Calculated properties

Within r2SCAN+U and HSE06, CaCrP₂O₇ (P1̄) is found to have a highest polar LO phonon frequency of 1244 cm-1.
Holes in the valence band of InSnSbSe (R3m) was studied in HSE06 + SOC, where its Seebeck coefficient at room temperature and a carrier concentration of 1e+18 cm⁻³ equals 28 uV/K, its Seebeck coefficient at room temperature and a carrier concentration of 1e+19 cm⁻³ equals 31 uV/K, its Seebeck coefficient at room temperature and a carrier concentration of 1e+20 cm⁻³ equals 37 uV/K and its Seebeck coefficient at room temperature and a carrier concentration of 1e+21 cm⁻³ equals 23 uV/K.
Within r²SCAN, ZnBeS₂ (Pmn2₁) (T/K = 600) is found to have a median mean free path (MFP) of heat-conducting phonons of 86 nm, a median group velocity vg of the heat carriers of 3.2 km s⁻¹ and a median phonon lifetime (heat-carrying modes) of 24 ps.
Na2ReO3 (P63/mcm) (at 600 K) was studied in r²SCAN, where its 50% thermal conductivity accumulation frequency equals 46 cm-1 and its 90% thermal conductivity accumulation frequency equals 747 cm-1.
Within r²SCAN, wurtzite-derived Mg₂SbN₃ is found to have an E_above_hull of 0.0 meV per atom, a cohesive energy per atom of 3.92 eV per atom, a mass density of 4.35 g/cm3 and a SOC-corrected formation energy of -0.526 eV per atom.
Cu₂HgGeSe₂S₂ (C2) (T/K = 300) was studied in r²SCAN, where its 50% thermal conductivity accumulation frequency equals 23 cm-1 and its 90% thermal conductivity accumulation frequency equals 78 cm-1.
HoCuGe (P6₃/mmc) was studied in r2SCAN + SOC (remark: The undoped crystal's own electrons and holes change the coefficient by 10 μV/K or more up to 10²¹ per cm³ at 300 K, up to 10²¹ at 600 K and up to 10²¹ at 900 K, and the second set's often at heavier doping and lower temperature too. Those values, of which some even have their sign reversed, hang on the overlap, and on giving electrons and holes the same relaxation time. r2SCAN can close a real gap. In the DFT code and without spin-orbit coupling, HSE06 gives these bands no gap), where its intrinsic electrical conductivity in the a direction divided by the relaxation time at room temperature equals 210 ×10¹⁸ per Ω m s, its intrinsic electrical conductivity in the a direction divided by the relaxation time at 600 K equals 210 ×10¹⁸ per Ω m s, its intrinsic electrical conductivity in the a direction divided by the relaxation time at 900 K equals 200 ×10¹⁸ per Ω m s, its σcc/τ at zero doping and T = 300 K equals 71 ×10¹⁸ per Ω m s, its σcc/τ at zero doping and T = 600 K equals 78 ×10¹⁸ per Ω m s and its σcc/τ at zero doping and T = 900 K equals 89 ×10¹⁸ per Ω m s.
Within r2SCAN+rVV10 and r2SCAN, SrSiAs₂ (I4̄2d) (remark: signs depend on the cell's orientation) is found to have an e14 coefficient of 0.33 C/m2 and an e36 coefficient of 1.71 C/m2.
Within r²SCAN, Mg₂CdS₃ (Fdd2) is found to have a vibrational contribution to the free energy at 50 K of 41 meV per atom, a vibrational contribution to the free energy at 100 K of 38 meV per atom, a vibrational contribution to the free energy at 200 K of 22 meV per atom, a vibrational contribution to the free energy at 298 K of -3 meV per atom, a vibrational contribution to the free energy at 600 K of -121 meV per atom and a vibrational contribution to the free energy at 1000 K of -336 meV per atom.
Within r2SCAN+U, Ba₂Fe₂Ti₄O₁₃ (C2/m) is found to have an rms displacement u_rms of Ti along [100] at T = 298 K of 0.067 Å, a square root of the b-axis mean-square displacement of Ti at 298 K of 0.067 Å, an rms displacement of Ti along c at 298 K of 0.063 Å, an rms displacement u_rms of O along [100] at T = 298 K of 0.082 Å, a square root of the b-axis mean-square displacement of O at 298 K of 0.082 Å and an rms displacement of O along c at 298 K of 0.080 Å.
C₆H₁₂Li₂O₁₂S₂ (P1̄) was studied in r2SCAN+rVV10, where its E_f equals -1.01 eV per atom.
Electrons in Ba(N3)2 (P21/m) was studied in r2SCAN + SOC, where its peak thermoelectric power factor per relaxation time at room temperature equals 6.0 ×10¹⁰ W/(m K² s), its peak thermoelectric power factor per relaxation time at 600 K equals 12 ×10¹⁰ W/(m K² s) and its peak thermoelectric power factor per relaxation time at 900 K equals 20 ×10¹⁰ W/(m K² s).
Within r²SCAN, K₂NaInF₆ (Fm3̄m) is found to have a NN In–F separation of 2.07 Å, a NN Na–F separation of 2.20 Å and a NN K–F separation of 3.02 Å.
ZnIn2Se2S2 (P1) was studied in HSE06, where its optical permittivity ε_opt equals 5.94, its refraction index equals 2.44, its birefringence magnitude equals 0.032, its below-bandgap Fresnel reflectance equals 0.175 and its electronic polarizability αe equals 26.2 Å³ per formula unit.
Within r2SCAN+rVV10 and r2SCAN, MgH2P2O6·4H2O (P-1) is found to have a frequency of the strongest IR mode of 3186 cm-1, a band strength A of the most intense IR absorption of 4549 km/mol, a combined IR intensity of all vibrational modes of 23395 km/mol and a highest polar LO phonon frequency of 3680 cm-1.
Holes in the valence band of Ag₂Ga₂TeS₃ (C2) was studied in r2SCAN + SOC, where its Seebeck coefficient at 900 K and a carrier concentration of 1e+18 cm⁻³ equals 765 uV/K, its Seebeck coefficient at 900 K and a carrier concentration of 1e+19 cm⁻³ equals 575 uV/K, its Seebeck coefficient at 900 K and a carrier concentration of 1e+20 cm⁻³ equals 378 uV/K and its Seebeck coefficient at 900 K and a carrier concentration of 1e+21 cm⁻³ equals 192 uV/K.
Holes in the valence band of SrYScTe₄ (P2/m) was studied in r2SCAN + SOC (remark: The undoped crystal's own electrons and holes change the coefficient by 10 μV/K or more up to 10¹⁸ per cm³ at 600 K and up to 10¹⁹ at 900 K, and the second set's often at heavier doping and lower temperature too. Those values hang on the gap, and on giving electrons and holes the same relaxation time. r2SCAN usually makes a gap too narrow. HSE06 gives these bands a gap of 0.73 eV), where its peak thermoelectric power factor per relaxation time at room temperature equals 2.8 ×10¹⁰ W/(m K² s), its peak thermoelectric power factor per relaxation time at 600 K equals 9.4 ×10¹⁰ W/(m K² s) and its peak thermoelectric power factor per relaxation time at 900 K equals 17 ×10¹⁰ W/(m K² s).
tritantalum pentanitride (Ta₃N₅) (Cmcm) was studied in r²SCAN, where its conduction band edge slope dE_c/dT at room temperature with fixed lattice parameters equals 0.00 meV/K, its ZPR_c at fixed lattice constants equals -65 meV and its CBM renormalization at room temperature without thermal expansion equals -62 meV.
Within r²SCAN, SrP₂ (P2₁/c) is found to have a mean longitudinal optical phonon energy of 22 meV.
Ba₂LuSbO₆ (Fm3̄m) (T/K = 300) was studied in r²SCAN, where its 3rd-order/2nd-order force ratio in percent for thermal displacements with classical statistics equals 14, its 4ph percentage of the scattering rate of heat-carrying modes equals 17 and its coherence contribution to lattice thermal conductivity in percent equals 5.
manganese gallium sulfide (MnGa₂S₄) (P4̄2m) was studied in r²SCAN, where its specific heat at constant volume at 298 K equals 0.483 J g⁻¹ K⁻¹.
Within HSE06 + SOC, electrons in the conduction band of cesium lead fluorocarbonate (CsPb(CO₃)F) (P6̄m2) is found to have a Seebeck coefficient at room temperature and a carrier concentration of 1e+18 cm⁻³ of -520 uV/K, a Seebeck coefficient at room temperature and a carrier concentration of 1e+19 cm⁻³ of -324 uV/K, a Seebeck coefficient at room temperature and a carrier concentration of 1e+20 cm⁻³ of -147 uV/K and a Seebeck coefficient at room temperature and a carrier concentration of 1e+21 cm⁻³ of -46 uV/K.
Within r2SCAN + SOC, electrons in the conduction band of dimagnesium cobalt pentahydride (Mg₂CoH₅) (P4/nmm) (remark: The undoped crystal's own electrons and holes change the coefficient by 10 μV/K or more up to 10¹⁹ per cm³ at 600 K and up to 10²⁰ at 900 K, and the second set's often at heavier doping and lower temperature too. Those values hang on the gap, and on giving electrons and holes the same relaxation time. r2SCAN usually makes a gap too narrow. HSE06 gives these bands a gap of 1.32 eV) is found to have a Seebeck coefficient at 900 K and a carrier concentration of 1e+18 cm⁻³ of -172 uV/K, a Seebeck coefficient at 900 K and a carrier concentration of 1e+19 cm⁻³ of -213 uV/K, a Seebeck coefficient at 900 K and a carrier concentration of 1e+20 cm⁻³ of -249 uV/K and a Seebeck coefficient at 900 K and a carrier concentration of 1e+21 cm⁻³ of -100 uV/K.
strontium monoaluminate (SrAl₂O₄) (C2) was studied in r²SCAN, where its frequency of the strongest IR mode equals 658 cm-1, its band strength A of the most intense IR absorption equals 387 km/mol, its combined IR intensity of all vibrational modes equals 4178 km/mol and its highest polar LO phonon frequency equals 946 cm-1.